Simulation summary

* Ag$_{3}$GeS$_{4}$ (space group I$\bar{4}$2m, No. 121), $\mathrm{He_{i}}^{0}$ defect, 32-atom simulation cell: r2SCAN+SOC near-Fermi-level density of states (DOS, window half-width ≈ 0.4 eV) 0.514 states/eV per atom
* Pd$_{2}$Ge (space group P31m, No. 157): DFT-HSE06 near-Fermi-level density of states (DOS, window half-width ≈ 0.4 eV) 0.194 states/eV per atom
* Ni2Se3 (space group R-3c), neutral Ni vacancy, 30-atom cell: HSE12 near-Fermi-level density of states (DOS, window half-width ≈ 0.4 eV) 0.387 states/eV per atom
* TaS2 (space group R-3m): DFT-r2SCAN near-Fermi-level density of states (DOS, window half-width ≈ 0.4 eV) 0.450 states/eV per atom
* permingeatite (Cu$_{3}$SbSe$_{4}$), $\mathrm{Pt_{Cu}}$ defect (site 2 of 2), site fraction 1/12: vdW-DF-cx near-Fermi-level density of states (DOS, window half-width ≈ 0.4 eV) 0.440 states/eV per atom
* Nb$_{2}$Ta$_{2}$Ti$_{3}$N$_{7}$ (space group Cm, No. 8), $\mathrm{V_{Ta}}^{0}$ defect (site 1 of 2), 42-atom simulation cell: HSE03 near-Fermi-level density of states (DOS, window half-width ≈ 0.4 eV) 0.331 states/eV per atom
* PtPdSb$_{2}$ (space group P$\bar{3}$m1, No. 164), $\mathrm{Si_{Sb}}$ defect, site fraction 1/18: mBEEF near-Fermi-level density of states (DOS, window half-width ≈ 0.4 eV) 0.442 states/eV per atom
* ZrSe (space group Cmcm): DFT-HSE06 near-Fermi-level density of states (DOS, window half-width ≈ 0.4 eV) 0.297 states/eV per atom, isotropic shear modulus μ (Hill approximation) 78.99 GPa, Hill-averaged Young's modulus 197.1 GPa, Poisson's ratio ν$_{H}$ in the Hill approximation 0.248, longitudinal sound speed in the polycrystalline material 5.711 km/s, transverse sound velocity v$_{t}$ of the polycrystalline aggregate 3.308 km/s
* NbCo2Ga (space group Fm-3m): r2SCAN+rVV10 near-Fermi-level density of states (DOS, window half-width ≈ 0.4 eV) 0.249 states/eV per atom, spin polarization near E$_{F}$ 79.37 %, largest atomic spin magnetic moment 1.160 Bohr magnetons
* VTi$_{3}$N$_{4}$ (space group Cmmm, No. 65): DFT-PBEsol near-Fermi-level density of states (DOS, window half-width ≈ 0.4 eV) 0.480 states/eV per atom
* Ni$_{16}$Cu$_{2}$Al$_{27}$ (space group R3m, No. 160), distant dopant pair: r2SCAN+rVV10 near-Fermi-level density of states (DOS, window half-width ≈ 0.4 eV) 0.239 states/eV per atom
* Ni$_{2}$Y$_{5}$Te (space group Fmmm, No. 69): OFR2 near-Fermi-level density of states (DOS, window half-width ≈ 0.4 eV) 0.968 states/eV per atom